Calculated properties

Formula & System & Theory & Remark & Result \\
\hline
polar o-phase (Pca21) Hf$_{0.5}$Zr$_{0.5}$O$_{2}$ (101) film with 8 layers of metal ions and vacuum on both sides & spontaneous polarization along c, Hf and Zr on alternating atomic planes, 2:1 F-for-O exchange, 1 O replaced per 37 Å² of each surface & r²SCAN+rVV10 & not checked against measurements; it may have no barrier to the lower form; only metastable & mean bond length in cation layer 1 (counted from the polarization's positive face) 2.074 Å; mean bond length in cation layer 2 (counted from the polarization's positive face) 2.116 Å; mean bond length in cation layer 3 (counted from the polarization's positive face) 2.131 Å; mean bond length in cation layer 4 (counted from the polarization's positive face) 2.125 Å; mean bond length in cation layer 5 (counted from the polarization's positive face) 2.123 Å; mean bond length in cation layer 6 (counted from the polarization's positive face) 2.131 Å \\
polar o-phase (Pca21) ZrO$_{2}$ (001) film with 8 layers of metal ions and vacuum on both sides & c as polar axis, F⁻ bound to the positive polar surface and F on O sites of the negative one, areal density 1 per 27 Å² each & r²SCAN+rVV10 & not checked against measurements & mean bond length in cation layer 1 (counted from the polarization's positive face) 2.077 Å; mean bond length in cation layer 2 (counted from the polarization's positive face) 2.158 Å; mean bond length in cation layer 3 (counted from the polarization's positive face) 2.150 Å; mean bond length in cation layer 4 (counted from the polarization's positive face) 2.149 Å; mean bond length in cation layer 5 (counted from the polarization's positive face) 2.149 Å; mean bond length in cation layer 6 (counted from the polarization's positive face) 2.149 Å \\
a free-standing (010) film of 6 cation layers cut from monoclinic (P21/c) HfO2 & with 1 × (O replaced by 2 F) on each face per 26 Å² cell & r²SCAN+rVV10 & not checked against measurements & mean bond length in cation layer 1 (counted from the surface, mean of both faces) 2.084 Å; mean bond length in cation layer 2 (counted from the surface, mean of both faces) 2.122 Å; mean bond length in cation layer 3 (counted from the surface, mean of both faces) 2.125 Å \\